First-principles data

amorphous ternary oxide containing indium and gallium in a mole ratio of 1 to 5, O atom (bonded to 3 Ga; 3.05 Å from the defect) at an O vacancy holding one H (charge -1; as H on metal; the missing O was bonded to 1 In and 2 Ga; nearest metals Ga at 1.7 Å, In at 1.9 Å, Ga at 2.1 Å, Ga at 3.1 Å and Ga at 3.6 Å); r2SCAN (remark: such values missed their lab check; a learned potential made the glass; metals trap two of the electrons, and in HSE06 such forms are almost never as stable as charge +1); ¹⁷O C_Q: 5.43 MHz; EFG asymmetry parameter η: 0.60
amorphous In-Ga oxide (In:Ga = 1:1), O atom (neighbours Ga at 1.85 Å (which has 4 O), In at 2.15 Å (5 O), In at 2.22 Å (6 O), In at 2.23 Å (5 O); 1.47 Å from the defect) at an O vacancy (charge +2; the missing O was bonded to 3 In and 1 Ga; nearest metals In at 2.0 Å, In at 2.1 Å, Ga at 2.3 Å, In at 2.5 Å and Ga at 3.3 Å); LAK on r2SCAN geometries (remark: such values missed their lab check; a learned potential made the glass); ¹⁷O C_Q: 1.48 MHz; EFG asymmetry parameter η: 0.43
a-InGaZnO (In:Ga:Zn = 1:4:1), O atom (bonded to 1 In and 2 Ga; 2.44 Å from the defect) at interstitial H (charge -1; as a hydroxyl; nearest metals Ga at 2.3 Å, Ga at 2.5 Å, Ga at 2.5 Å, Ga at 2.6 Å and Ga at 2.7 Å); HSE06 on r2SCAN geometries (remark: such values missed their lab check; a learned potential made the glass; it may ionize in a larger cell; metals trap two of the electrons, and in HSE06 such forms are almost never as stable as charge +1); ¹⁷O C_Q: 5.23 MHz
amorphous Ga-Zn oxide (Ga:Zn = 2:1), O atom (bonded to 2 Ga and 2 Zn at 1.83 to 2.22 Å), defect-free, quenched sample 3; HSE06 on r2SCAN geometries (remark: such values missed their lab check; a learned potential made the glass; the sign means little, as η is near 1); ¹⁷O C_Q: -2.83 MHz
a-InGaZnO (In:Ga:Zn = 3:1:1), O atom (bonded to 3 In; 3.82 Å from the defect) at interstitial H (charge +1; as a hydroxyl; nearest metals Zn at 2.4 Å, In at 2.6 Å, In at 2.7 Å, In at 2.8 Å and In at 3.4 Å); HSE06 on r2SCAN geometries (remark: such values missed their lab check; a learned potential made the glass); ¹⁷O C_Q: 5.99 MHz
a-InGaZnO (In:Ga:Zn = 2:3:1), O atom (bonded to 2 In and 1 Ga at 1.83 to 2.21 Å), defect-free, quenched sample 3; HSE06 on r2SCAN geometries (remark: such values missed their lab check; a learned potential made the glass); ¹⁷O C_Q: -4.20 MHz
amorphous ternary oxide containing indium and gallium in a mole ratio of 3 to 1, O atom (bonded to 2 In and 1 Ga; 3.92 Å from the defect) at interstitial H (charge -1; as a hydroxyl; nearest metals In at 2.5 Å, In at 2.5 Å, In at 2.8 Å, In at 3.0 Å and In at 3.3 Å); LAK on r2SCAN geometries (remark: such values missed their lab check; a learned potential made the glass; it may ionize in a larger cell; metals trap two of the electrons, and in HSE06 such forms are almost never as stable as charge +1; includes a lasting rearrangement of the glass); ¹⁷O C_Q: 4.17 MHz
amorphous In-Ga-Zn oxide (In:Ga:Zn = 5:1:6), O atom (bonded to 2 In, 1 Ga and 1 Zn; 2.50 Å from the defect) at an O vacancy (charge +2; the missing O was bonded to 3 In and 1 Ga; nearest metals In at 2.4 Å, In at 2.5 Å, Ga at 2.6 Å, In at 2.8 Å and Zn at 3.4 Å); r2SCAN (remark: such values missed their lab check; a learned potential made the glass); ¹⁷O C_Q: 2.59 MHz; EFG asymmetry parameter η: 0.70
amorphous ternary oxide containing indium and zinc in a mole ratio of 2 to 1, O atom (bonded to 2 In and 2 Zn; 3.59 Å from the defect) at interstitial H (charge +1; as a hydroxyl; nearest metals Zn at 2.4 Å, In at 2.6 Å, In at 2.8 Å, In at 2.8 Å and In at 3.4 Å); r2SCAN (remark: such values missed their lab check; a learned potential made the glass; includes a lasting rearrangement of the glass); ¹⁷O C_Q: -2.52 MHz; EFG asymmetry parameter η: 0.62
amorphous ternary oxide containing gallium and zinc in a mole ratio of 1 to 1, O atom (bonded to 2 Ga and 1 Zn at 1.83 to 1.93 Å), defect-free, quenched sample 3; r2SCAN (remark: such values missed their lab check; a learned potential made the glass); ¹⁷O C_Q: 6.14 MHz; EFG asymmetry parameter η: 0.37
amorphous ternary oxide containing indium and gallium in a mole ratio of 1 to 2, O atom (bonded to 1 In and 2 Ga at 1.85 to 2.10 Å) (the lower in coupling of 2 such), defect-free, quenched sample 7; r2SCAN (remark: such values missed their lab check; a learned potential made the glass); ¹⁷O C_Q: 5.15 MHz; EFG asymmetry parameter η: 0.19
a-InGaZnO (In:Ga:Zn = 2:1:3), O atom (bonded to 3 In and 1 Zn; 2.90 Å from the defect) at interstitial H (charge -1; as H on metal; nearest metals Zn at 1.7 Å, Zn at 1.9 Å, Zn at 2.5 Å, Zn at 2.8 Å and Zn at 3.1 Å); r2SCAN (remark: such values missed their lab check; a learned potential made the glass; usually not the lowest form at this charge; includes a lasting rearrangement of the glass); ¹⁷O C_Q: -2.08 MHz; EFG asymmetry parameter η: 0.45
a-InGaZnO (In:Ga:Zn = 1:3:6), O atom (bonded to 1 Ga and 3 Zn; 2.96 Å from the defect) at interstitial H (charge -1; as H on metal; nearest metals Zn at 1.6 Å, Zn at 1.7 Å, Zn at 2.8 Å, Zn at 2.8 Å and Ga at 2.9 Å); LAK on r2SCAN geometries (remark: such values missed their lab check; a learned potential made the glass; usually not the lowest form at this charge; includes a lasting rearrangement of the glass); ¹⁷O C_Q: -1.70 MHz
amorphous ternary oxide containing indium and zinc in a mole ratio of 1 to 2, O atom (bonded to 1 In and 3 Zn at 1.93 to 2.15 Å), defect-free, quenched sample 7; HSE06 on r2SCAN geometries (remark: such values missed their lab check; a learned potential made the glass); ¹⁷O C_Q: 2.36 MHz
InGaZnO₄ (amorphous, low density, 5.53 g/cm³), O atom (bonded to 2 Ga and 2 Zn; 3.04 Å from the defect) at interstitial H (charge +1; as a hydroxyl; nearest metals Zn at 2.4 Å, Ga at 2.7 Å, Zn at 2.8 Å, Ga at 2.8 Å and Zn at 2.9 Å); r2SCAN (remark: such values missed their lab check; a learned potential made the glass); ¹⁷O C_Q: -4.12 MHz; EFG asymmetry parameter η: 0.71
amorphous ternary oxide containing indium and zinc in a mole ratio of 1 to 1, O atom (bonded to 3 In; 3.30 Å from the defect) at an O vacancy with one H 2.0 Å away (charge -1; as H on metal; the missing O was bonded to 3 In and 1 Zn; the metals nearest to the vacant site are Zn at 1.5 Å, In at 2.0 Å, In at 2.3 Å, In at 2.8 Å and In at 3.0 Å); r2SCAN (remark: such values missed their lab check; a learned potential made the glass; it may ionize in a larger cell; metals trap two of the electrons, and in HSE06 such forms are almost never as stable as charge +1); ¹⁷O C_Q: 5.79 MHz; EFG asymmetry parameter η: 0.45
a-InGaZnO (In:Ga:Zn = 3:2:1), O atom (bonded to 1 In, 1 Ga and 1 Zn; 3.05 Å from the defect) at an O vacancy holding two H (charge +2; as one H on metal and a hydroxyl; the missing O was bonded to 2 In, 1 Ga and 1 Zn; nearest metals Zn at 1.8 Å, Ga at 1.9 Å, In at 2.8 Å, In at 2.8 Å and In at 3.2 Å); LAK on r2SCAN geometries (remark: such values missed their lab check; a learned potential made the glass); ¹⁷O C_Q: 5.43 MHz
amorphous In-Zn oxide (In:Zn = 1:5), O atom (bonded to 1 In and 3 Zn; 3.51 Å from the defect) at interstitial H (charge -1; as a hydroxyl; nearest metals Zn at 2.5 Å, Zn at 2.6 Å, Zn at 2.6 Å, Zn at 2.7 Å and In at 2.7 Å); HSE06 on r2SCAN geometries (remark: such values missed their lab check; a learned potential made the glass; it may ionize in a larger cell; metals trap two of the electrons, and in HSE06 such forms are almost never as stable as charge +1; includes a lasting rearrangement of the glass); ¹⁷O C_Q: 1.81 MHz
a-InGaZnO (In:Ga:Zn = 10:1:1), O atom (bonded to 4 In; 3.42 Å from the defect) at an O vacancy with one H 2.6 Å away (charge -1; as H on metal; the missing O was bonded to 3 In; the metals nearest to the vacant site are In at 1.9 Å, In at 2.2 Å, In at 2.3 Å, In at 2.9 Å and Zn at 3.2 Å); HSE06 on r2SCAN geometries (remark: such values missed their lab check; a learned potential made the glass; it may ionize in a larger cell; metals trap two of the electrons, and in HSE06 such forms are almost never as stable as charge +1); ¹⁷O C_Q: 2.83 MHz
amorphous In-Ga-Zn oxide (In:Ga:Zn = 1:1:2), O atom (bonded to 2 In, 1 Ga and 1 Zn; 2.87 Å from the defect) at an O vacancy with one H 2.1 Å away (charge -1; as H on metal; the missing O was bonded to 1 Ga and 3 Zn; the metals nearest to the vacant site are Ga at 1.5 Å, Zn at 1.7 Å, Zn at 1.8 Å, Zn at 2.0 Å and Zn at 3.3 Å); r2SCAN (remark: such values missed their lab check; a learned potential made the glass; it may ionize in a larger cell; metals trap two of the electrons, and in HSE06 such forms are almost never as stable as charge +1); ¹⁷O C_Q: 2.59 MHz; EFG asymmetry parameter η: 0.76
amorphous ternary oxide containing indium and zinc in a mole ratio of 5 to 1, O atom (bonded to 3 In; to 4 In without the defect; 2.78 Å from the defect) at an O vacancy holding two H (charge 0; as two H on metals; the missing O was bonded to 2 In and 1 Zn; nearest metals Zn at 2.0 Å, In at 2.2 Å, In at 2.5 Å, Zn at 2.7 Å and In at 3.5 Å); r2SCAN (remark: such values missed their lab check; a learned potential made the glass; includes a lasting rearrangement of the glass); ¹⁷O C_Q: 3.52 MHz; EFG asymmetry parameter η: 0.64
a-InGaZnO (In:Ga:Zn = 5:1:3), O atom (bonded to 1 Ga and 3 Zn; 3.43 Å from the defect) at interstitial H (charge -1; as a hydroxyl; nearest metals Zn at 2.6 Å, In at 2.6 Å, Ga at 2.6 Å, Zn at 2.6 Å and Ga at 2.7 Å); r2SCAN (remark: such values missed their lab check; a learned potential made the glass; it may ionize in a larger cell; metals trap two of the electrons, and in HSE06 such forms are almost never as stable as charge +1; includes a lasting rearrangement of the glass); ¹⁷O C_Q: 3.11 MHz; EFG asymmetry parameter η: 0.53
a-InGaZnO (In:Ga:Zn = 1:2:1), O atom (bonded to 4 In; 2.87 Å from the defect) at an O vacancy (charge 0; the missing O was bonded to 2 In, 1 Ga and 1 Zn; nearest metals Zn at 1.7 Å, In at 2.1 Å, In at 2.1 Å, Ga at 2.5 Å and In at 3.3 Å); LAK on r2SCAN geometries (remark: such values missed their lab check; a learned potential made the glass); ¹⁷O C_Q: -2.28 MHz
amorphous ternary oxide containing gallium and zinc in a mole ratio of 1 to 5, O atom (bonded to 1 Ga and 2 Zn; 3.50 Å from the defect) at an O vacancy (charge +2; the missing O was bonded to 2 Ga and 1 Zn; nearest metals Ga at 2.1 Å, Zn at 2.6 Å, Zn at 3.0 Å, Ga at 3.3 Å and Zn at 3.4 Å); HSE06 on r2SCAN geometries (remark: such values missed their lab check; a learned potential made the glass); ¹⁷O C_Q: 5.68 MHz
amorphous ternary oxide containing gallium and zinc in a mole ratio of 5 to 1, O atom (bonded to 3 Ga; 2.72 Å from the defect) at an O vacancy (charge 0; the missing O was bonded to 2 Ga and 1 Zn; nearest metals Zn at 1.6 Å, Ga at 1.7 Å, Ga at 1.7 Å, Ga at 3.2 Å and Ga at 3.7 Å); r2SCAN (remark: such values missed their lab check; a learned potential made the glass); ¹⁷O C_Q: 6.93 MHz; EFG asymmetry parameter η: 0.06
amorphous ternary oxide containing indium and gallium in a mole ratio of 2 to 1, O atom (bonded to 4 In; 2.58 Å from the defect) at an O vacancy (charge 0; the missing O was bonded to 2 In and 1 Ga; nearest metals In at 1.7 Å, Ga at 1.9 Å, In at 2.4 Å, In at 3.4 Å and In at 3.4 Å); HSE06 on r2SCAN geometries (remark: such values missed their lab check; a learned potential made the glass; it may ionize in a larger cell; the sign means little, as η is near 1); ¹⁷O C_Q: 2.45 MHz
amorphous In-Ga-Zn oxide (In:Ga:Zn = 4:1:1), O atom (bonded to 4 In; 3.19 Å from the defect) at interstitial H (charge +1; as a hydroxyl; nearest metals In at 2.7 Å, Zn at 2.7 Å, Zn at 2.8 Å, In at 2.8 Å and In at 2.9 Å); HSE06 on r2SCAN geometries (remark: such values missed their lab check; a learned potential made the glass); ¹⁷O C_Q: -3.15 MHz
a-InGaZnO (In:Ga:Zn = 3:1:2), O atom (bonded to 3 In and 1 Ga; 2.78 Å from the defect) at an O vacancy holding two H (charge 0; as two H on metals; the missing O was bonded to 2 In, 1 Ga and 1 Zn; nearest metals In at 2.0 Å, In at 2.2 Å, Ga at 2.3 Å, Zn at 2.8 Å and Ga at 3.3 Å); LAK on r2SCAN geometries (remark: such values missed their lab check; a learned potential made the glass; includes a lasting rearrangement of the glass); ¹⁷O C_Q: -2.76 MHz